First-principles data

## hydroxylated α-cristobalite SiO₂(101) (single silanols, 4.9 OH/nm²), loss peak (mostly the rock of CH3 bonded to N) in the infrared difference spectrum (after less before, reacting groups only, field normal to the surface, 20 cm-1 line width) of the step O-Hf(C5H5)(NMe2)2* → O-HfH(C5H5)(NMe2)* + MeN=CH2 (earlier: HfCp(NMe2)3 binds at O-H and loses NMe2 as HNMe2), A_cell = 1.6 nm²
r²SCAN+rVV10 results
remark: such values missed their lab check in r2SCAN+rVV10; the product may have lower forms
vibrational frequency in the harmonic approximation: 1160 cm-1

## H–Si(100)(2×1) with one Si–H bond per dimer atom, gain peak (mostly the antisymmetric deformation of CH3 bonded to N; the lower in wavenumber of 2 such) in the infrared difference spectrum (after less before, reacting groups only, field normal to the surface, 20 cm-1 line width) of the step Si-H* + Hf(NEtMe)4 → Si-Hf(NEtMe)3* + HNEtMe, A_cell = 1.2 nm²
r²SCAN+rVV10 results
remark: the product may have lower forms
vibrational frequency in the harmonic approximation: 1466 cm-1